compound; symmetry; theory; remark; result
InGaTe2; Cm; HSE06 hybrid DFT; -; largest normal-mode wavenumber at the simulation cell's Brillouin-zone center 232.5 1/cm
beta-Nb2C; P-31m, no. 162; MACE-MPA-0 (machine-learned potential); -; largest normal-mode wavenumber at the simulation cell's Brillouin-zone center 566.3 1/cm
Cu4Zr2Se5S; Cm; HSE06 hybrid DFT; -; "largest normal-mode wavenumber at the simulation cell's Brillouin-zone center 290.2 1/cm; enthalpy of mixing ΔH_mix from the C2/m end members Cu2ZrS3 and Cu2ZrSe3 11.45 meV atom⁻¹"
Au2 Cu3 Sn1; C2/m, no. 12; PET-OMAD-S (machine-learned potential); doubtful: the cells may differ in a second way, such as a distortion that only some of them made, so their differences needn't come from the stated change; largest normal-mode wavenumber at the simulation cell's Brillouin-zone center 185.7 1/cm